DFT results

compound & symmetry & functional & computed band gap [eV] \\
\hline
Ge1 P3 Y4 & No. 221 & r2SCAN & 0.0 \\